Within GGA-PBE, Fe2InSb(100) (space group #4) (10.0 Å thick) is found to have a density of states within about 0.2 eV of the Fermi energy of 0.738 states/eV per atom, a spin polarisation of the electronic states near the Fermi level of -35.43 % and a largest atomic spin magnetic moment of 2.363 Bohr magnetons.